Calculated properties

A Zn atom (bonded to 4 O; 3.52 Å from the defect) at interstitial H (charge -1; as a hydroxyl; nearest metals Zn at 2.4 Å, Zn at 2.5 Å, In at 2.6 Å, In at 2.6 Å and In at 2.8 Å) in amorphous indium zinc oxide with an atomic In:Zn ratio of 1:2 was studied in LAK on r2SCAN geometries (remark: such values missed their lab check; a learned potential made the glass; it may ionize in a larger cell; metals trap two of the electrons, and in HSE06 such forms are almost never as stable as charge +1; includes a lasting rearrangement of the glass), where its C_Q (e²qQ/h) of ⁶⁷Zn equals 14.1 MHz.
Within HSE06 on r2SCAN geometries, a Zn atom (bonded to 4 O; 3.93 Å from the defect) at interstitial H (charge -1; as H on metal; nearest metals Zn at 1.8 Å, In at 1.8 Å, In at 2.6 Å, In at 3.2 Å and Ga at 3.3 Å) in amorphous InGaZnO4 (remark: such values missed their lab check; a learned potential made the glass; usually not the lowest form at this charge; includes a lasting rearrangement of the glass) is found to have a C_Q (e²qQ/h) of ⁶⁷Zn of -14.6 MHz.
A Zn atom (bonded to 4 O; 3.04 Å from the defect) at interstitial H (charge -1; as H on metal; nearest metals Ga at 1.6 Å, In at 2.2 Å, Ga at 3.0 Å, Zn at 3.0 Å and Ga at 3.3 Å) in amorphous 2:3:1 indium-gallium-zinc oxide was studied in LAK on r2SCAN geometries (remark: such values missed their lab check; a learned potential made the glass; usually not the lowest form at this charge; includes a lasting rearrangement of the glass), where its C_Q (e²qQ/h) of ⁶⁷Zn equals 23.2 MHz.
A Zn atom (bonded to 4 O at 1.91 to 2.04 Å) in amorphous gallium zinc oxide with an atomic Ga:Zn ratio of 1:5 (defect-free, quenched sample 2) was studied in r2SCAN with semicore states (remark: such values missed their lab check; a learned potential made the glass), where its C_Q (e²qQ/h) of ⁶⁷Zn equals 24.0 MHz.
Within HSE06 on r2SCAN geometries, a Zn atom (bonded to 4 O; 2.79 Å from the defect) at interstitial H (charge -1; as H on metal; nearest metals Zn at 1.6 Å, Ga at 2.4 Å, Zn at 2.8 Å, Zn at 2.9 Å and Zn at 3.0 Å) in amorphous In-Ga-Zn oxide (In:Ga:Zn = 1:3:6) (remark: such values missed their lab check; a learned potential made the glass; usually not the lowest form at this charge) is found to have a C_Q (e²qQ/h) of ⁶⁷Zn of 28.2 MHz.
Within HSE06 on r2SCAN geometries, a Zn atom (bonded to 4 O; 3.84 Å from the defect) at an O vacancy holding one H (charge -1; as H on metal; the missing O was bonded to 2 Ga and 2 Zn; nearest metals Ga at 1.5 Å, Ga at 1.6 Å, Zn at 1.9 Å, Zn at 2.4 Å and Zn at 2.9 Å) in amorphous Ga-Zn oxide (Ga:Zn = 1:1) (remark: such values missed their lab check; a learned potential made the glass; metals trap two of the electrons, and in HSE06 such forms are almost never as stable as charge +1) is found to have a C_Q (e²qQ/h) of ⁶⁷Zn of -22.7 MHz.
Within r2SCAN, a Zn atom (neighbours O at 1.91, 1.97, 1.99 and 2.04 Å; nearest metal Zn at 3.06 Å; 2.42 Å from the defect) at interstitial H (charge +1; as a hydroxyl; nearest metals Ga at 2.3 Å, Zn at 2.4 Å, Ga at 2.7 Å, Zn at 2.9 Å and Ga at 3.6 Å) in amorphous In-Ga-Zn oxide (In:Ga:Zn = 1:1:2) (remark: such values missed their lab check; a learned potential made the glass) is found to have a C_Q (e²qQ/h) of ⁶⁷Zn of -14.7 MHz and an asymmetry parameter of the nuclear quadrupole interaction of 0.74.
A Zn atom (neighbours O at 1.97, 1.99 and 1.99 Å; H at 1.63 Å; nearest metal Zn at 2.84 Å; 1.63 Å from the defect) at interstitial H (charge -1; as H on metal; nearest metals Zn at 1.6 Å, Zn at 1.7 Å, Ga at 3.1 Å, In at 3.3 Å and In at 3.3 Å) in amorphous 3:1:2 indium-gallium-zinc oxide was studied in LAK on r2SCAN geometries (remark: such values missed their lab check; a learned potential made the glass; usually not the lowest form at this charge; the sign means little, as η is near 1), where its C_Q (e²qQ/h) of ⁶⁷Zn equals 13.2 MHz and its asymmetry parameter of the nuclear quadrupole interaction equals 0.91.
A Zn atom (neighbours O at 1.90, 1.91 and 2.02 Å; H at 1.70 Å; nearest metal In at 2.97 Å; 1.7 Å from the defect) at an O vacancy holding one H (charge +1; as H on metal; the missing O was bonded to 3 In and 1 Zn; nearest metals Zn at 1.9 Å, In at 2.2 Å, In at 2.4 Å, In at 2.6 Å and In at 3.5 Å) in amorphous 2:1:1 indium-gallium-zinc oxide was studied in r2SCAN (remark: such values missed their lab check; a learned potential made the glass), where its C_Q (e²qQ/h) of ⁶⁷Zn equals 19.1 MHz and its asymmetry parameter of the nuclear quadrupole interaction equals 0.24.
A Zn atom (bonded to 4 O; 2.20 Å from the defect) at an O vacancy holding two H (charge +2; as one H on metal and a hydroxyl; the missing O was bonded to 2 In, 1 Ga and 1 Zn; nearest metals In at 2.1 Å, Zn at 2.2 Å, In at 2.2 Å, Ga at 2.4 Å and Ga at 3.7 Å) in amorphous In-Ga-Zn oxide (In:Ga:Zn = 10:1:1) was studied in r2SCAN (remark: such values missed their lab check; a learned potential made the glass), where its C_Q (e²qQ/h) of ⁶⁷Zn equals 32.3 MHz and its asymmetry parameter of the nuclear quadrupole interaction equals 0.26.
A Zn atom (bonded to 4 O; 3.47 Å from the defect) at an O vacancy holding two H (charge +2; as one H on metal and a hydroxyl; the missing O was bonded to 2 In and 2 Zn; nearest metals In at 2.2 Å, In at 2.6 Å, Zn at 2.7 Å, Zn at 3.0 Å and In at 3.8 Å) in amorphous In-Ga-Zn oxide (In:Ga:Zn = 2:1:2) was studied in HSE06 on r2SCAN geometries (remark: such values missed their lab check; a learned potential made the glass; the structure isn't a minimum in HSE06; the sign means little, as η is near 1), where its C_Q (e²qQ/h) of ⁶⁷Zn equals -28.3 MHz.
A Zn atom (bonded to 6 O; to 5 O without the defect; 4.00 Å from the defect) at an O vacancy (charge +2; the missing O was bonded to 2 In and 2 Zn; nearest metals Zn at 1.9 Å, In at 2.2 Å, In at 2.3 Å, Zn at 2.6 Å and Ga at 3.2 Å) in amorphous 5:1:6 indium-gallium-zinc oxide was studied in LAK on r2SCAN geometries (remark: such values missed their lab check; a learned potential made the glass), where its C_Q (e²qQ/h) of ⁶⁷Zn equals -23.0 MHz.
A Zn atom (bonded to 4 O; 2.70 Å from the defect) at interstitial H (charge -1; as H on metal; nearest metals Zn at 1.7 Å, Ga at 1.7 Å, Zn at 2.3 Å, Zn at 2.7 Å and Ga at 3.1 Å) in amorphous In-Ga-Zn oxide (In:Ga:Zn = 4:1:1) was studied in HSE06 on r2SCAN geometries (remark: such values missed their lab check; a learned potential made the glass; usually not the lowest form at this charge; the sign means little, as η is near 1), where its C_Q (e²qQ/h) of ⁶⁷Zn equals -16.3 MHz.
Within r2SCAN with semicore states, a Zn atom (bonded to 4 O at 1.91 to 2.03 Å) (the 3rd highest in coupling of 3 such) in amorphous indium zinc oxide with an atomic In:Zn ratio of 1:1 (defect-free, quenched sample 1) (remark: such values missed their lab check; a learned potential made the glass) is found to have a C_Q (e²qQ/h) of ⁶⁷Zn of -18.0 MHz.
Within r2SCAN, a Zn atom (bonded to 4 O at 1.92 to 2.02 Å) (the higher in coupling of 2 such) in amorphous gallium zinc oxide with an atomic Ga:Zn ratio of 1:2 (defect-free, quenched sample 1) (remark: such values missed their lab check; a learned potential made the glass) is found to have a C_Q (e²qQ/h) of ⁶⁷Zn of 18.3 MHz and an asymmetry parameter of the nuclear quadrupole interaction of 0.56.
A Zn atom (bonded to 4 O at 1.92 to 2.01 Å) in amorphous In-Ga-Zn oxide (In:Ga:Zn = 1:1:4) (defect-free, quenched sample 4) was studied in r2SCAN (remark: such values missed their lab check; a learned potential made the glass), where its C_Q (e²qQ/h) of ⁶⁷Zn equals 10.7 MHz and its asymmetry parameter of the nuclear quadrupole interaction equals 0.75.
A Zn atom (bonded to 4 O at 1.90 to 2.07 Å) in amorphous In-Ga-Zn oxide (In:Ga:Zn = 3:2:1) (defect-free, quenched sample 1) was studied in r2SCAN with semicore states (remark: such values missed their lab check; a learned potential made the glass), where its C_Q (e²qQ/h) of ⁶⁷Zn equals 19.9 MHz.
Within r2SCAN, a Zn atom (bonded to 4 O; 3.92 Å from the defect) at an O vacancy (charge 0; the missing O was bonded to 3 In and 1 Zn; nearest metals Zn at 1.6 Å, In at 2.0 Å, In at 2.2 Å, In at 2.4 Å and In at 3.6 Å) in amorphous 5:1:3 indium-gallium-zinc oxide (remark: such values missed their lab check; a learned potential made the glass; it may ionize in a larger cell) is found to have a C_Q (e²qQ/h) of ⁶⁷Zn of 16.7 MHz and an asymmetry parameter of the nuclear quadrupole interaction of 0.41.
Within HSE06 on r2SCAN geometries, a Zn atom (bonded to 4 O; 3.55 Å from the defect) at an O vacancy (charge +2; the missing O was bonded to 2 In and 1 Zn; nearest metals Zn at 2.1 Å, In at 2.2 Å, In at 2.3 Å, In at 3.3 Å and Zn at 3.5 Å) in amorphous 2:1:3 indium-gallium-zinc oxide (remark: such values missed their lab check; a learned potential made the glass) is found to have a C_Q (e²qQ/h) of ⁶⁷Zn of 23.8 MHz.
Within r2SCAN, a Zn atom (bonded to 5 O; to 4 O without the defect; 3.72 Å from the defect) at an O vacancy holding one H (charge +1; as H on metal; the missing O was bonded to 2 In and 1 Zn; nearest metals In at 1.8 Å, Zn at 1.9 Å, In at 2.1 Å, In at 3.3 Å and Zn at 3.4 Å) in amorphous 3:1:1 indium-gallium-zinc oxide (remark: such values missed their lab check; a learned potential made the glass; includes a lasting rearrangement of the glass) is found to have a C_Q (e²qQ/h) of ⁶⁷Zn of -17.0 MHz and an asymmetry parameter of the nuclear quadrupole interaction of 0.86.
A Zn atom (bonded to 3 O and 1 H; to 4 O without the defect; 1.76 Å from the defect) at interstitial H (charge -1; as H on metal; nearest metals Zn at 1.6 Å, Zn at 1.8 Å, In at 2.2 Å, Zn at 2.6 Å and Zn at 3.4 Å) in amorphous indium zinc oxide with an atomic In:Zn ratio of 1:3 was studied in HSE06 on r2SCAN geometries (remark: such values missed their lab check; a learned potential made the glass; usually not the lowest form at this charge; includes a lasting rearrangement of the glass), where its C_Q (e²qQ/h) of ⁶⁷Zn equals 25.1 MHz.
A Zn atom (bonded to 4 O at 1.97 to 2.01 Å) in amorphous indium zinc oxide with an atomic In:Zn ratio of 1:5 (defect-free, quenched sample 2) was studied in LAK on r2SCAN geometries (remark: such values missed their lab check; a learned potential made the glass), where its C_Q (e²qQ/h) of ⁶⁷Zn equals -17.2 MHz.
A Zn atom (bonded to 4 O at 1.94 to 2.02 Å) in amorphous 1:2:1 indium-gallium-zinc oxide (defect-free, quenched sample 3) was studied in LAK on r2SCAN geometries (remark: such values missed their lab check; a learned potential made the glass; the sign means little, as η is near 1), where its C_Q (e²qQ/h) of ⁶⁷Zn equals -15.9 MHz.
Within r2SCAN, a Zn atom (bonded to 5 O at 1.99 to 2.14 Å) in amorphous 2:2:1 indium-gallium-zinc oxide (defect-free, quenched sample 5) (remark: such values missed their lab check; a learned potential made the glass) is found to have a C_Q (e²qQ/h) of ⁶⁷Zn of -11.7 MHz and an asymmetry parameter of the nuclear quadrupole interaction of 0.54.